SevenNet-0 (machine-learned potential) gives BaCaHf2O6 (P4/mmm) a second-order elastic constant C44 of 68.22 GPa, a Poisson's ratio (Voigt–Reuss–Hill average) of 0.271, a polycrystalline longitudinal elastic wave velocity v_l of 6.226 km s⁻¹, a transverse acoustic velocity v_T in polycrystalline form of 3.491 km s⁻¹ and a Debye temperature from elastic constants of 476.4 K.
PET-OMAD-S (machine-learned potential) gives orthorhombic TaVN₂ (Pmm2, #25) (ε_[100] = -3%, uniaxial) a frequency of the lowest Γ-point optical mode (negative values denote imaginary frequencies) of 244.7 1/cm.
PBE+rVV10L predicts that monoclinic ZrPtS₄ (P2/m, #10) (-3% equibiaxial strain in (100)) has a hole conductivity effective mass (directional harmonic mean) of 0.530 m_0.
DFT (PBEsol) gives Cu2FeSiTe4 (Fmm2) (+0.8% biaxial strain in the (001) plane) a unit cell dimension a of 8.376 Å, a lattice constant b of 8.401 Å, a c-axis length of 11.60 Å, a calculated density of 5.871 g/cm³, a mean NN distance of 2.540 Å and a shortest bond length from Cu to its first coordination sphere of 2.530 Å.
r2SCAN meta-GGA gives monoclinic AlB₅N₃P₃ (Cm, #8) (remark: doubtful) a hole conductivity effective mass (directional harmonic mean) of 0.413 m_0.
mBJ gives rhombohedral Bi₂FeAlO₆ (R3, #146) (+2% equibiaxial strain in (0001)) (remark: not the ground state) a magnetic moment per atom of 0.50 μ_B/atom.
vdW-DF-cx predicts that rhombohedral ordered SnS₀.₆Te₀.₄ (R3̄m, #166) has an E_f of -0.51 eV per atom.
r2SCAN meta-GGA gives trigonal B₃InN₂As₂ (P3m1, #156) a DOS within ~0.2 eV of E_F of 0.052 states/eV per atom.
DFT (PBEsol) gives orthorhombic Ga₂AlN₃ (Immm, #71) (+1% strain along the [001] axis, no transverse cell relaxation) (remark: doubtful) a m_e* of 0.28 m_0.
DFT (PBEsol) predicts that orthorhombic Fe₃AuNi₈ (Pmmm, #47) (remark: doubtful) has a magnetic moment per atom of 1.16 μ_B/atom.
r2SCAN meta-GGA gives Fe4OF7 (Pc) a magnetic moment per atom of 0.00 μ_B/atom.
GFN1-xTB (tight binding) predicts that monoclinic Pb₇SSe₃Te₃ (Cm, #8) ([100]–[010] shear strain: +1.5%) (remark: doubtful: the cells may differ in a second way, such as a distortion that only some of them made, so their differences needn't come from the stated change) has a strain energy per atom of -10.68 meV/atom and a shear stress τ of 0.091 GPa.
DFT (PBEsol) predicts that orthorhombic ordered Hf₀.₅Zr₀.₅SiO₄ (Amm2, #38) has an E_f of -2.77 eV per atom.
GFN1-xTB (tight binding) predicts that trigonal NbMoSe₃S (P3m1, #156) has an electronic density of states at the Fermi level N(E_F) of 1.061 states/eV per atom.
DFT (PBEsol) predicts that trigonal Hf₃Nb₃Al₂C₄ (P3m1, #156) has an E_f of -0.73 eV per atom.
MACE-MPA-0 (machine-learned potential) gives rhombohedral BaMgSe₂ (R3̄m, #166) (at p = 6 GPa) a volume of 25.6 Å3/atom.
PET-OMat-S (machine-learned potential) gives KLaSn2O6 (P4/mmm) (+2.4% biaxial strain in the (001) plane) a strain energy per atom of 13.22 meV/atom and an average in-plane normal stress (+ tensile, − compressive) of 6.094 GPa.
DFT (PBE) predicts that cubic KOs₂S₆ (Fd3̄m, #227) (at p = 4 GPa) has a volume of 22.2 Å3/atom.
TPSS gives SnHfSi2O8 (Pm) (remark: doubtful: it includes the strain energy of another functional's geometry) an E_f of -2.55 eV per atom.
DFT-LDA gives SnCdS2 (P4mm) (on the lattice of SnMgS2) a DOS within ~0.2 eV of E_F of 0.116 states/eV per atom.
DFT (PBEsol) predicts that orthorhombic Ti₂Nb₂CN₃ (Pmmm, #47) (-1% equibiaxial strain in (100)) has a maximum distance from Nb to its first-shell neighbors of 2.189 Å and a lattice strain Δd/d_0 of the (100) planes of 0.687 %.
r²SCAN+rVV10 gives monoclinic ordered W₀.₇₅Mo₀.₂₅Ge₀.₂₅Si₁.₇₅ (Cm, #8) a calculated energy band gap of 0.00 eV.
WC gives cubic Ta (Im3̄m, #229) a DOS within ~0.2 eV of E_F of 1.304 states/eV per atom and a mean Fermi speed of 6.166 10⁵ m/s.
MACE-MPA-0+D3(BJ) (machine-learned potential) gives HfPtS4 (P2/m) (-1% uniaxial strain along [100]) a volume of 19.8 Å3/atom.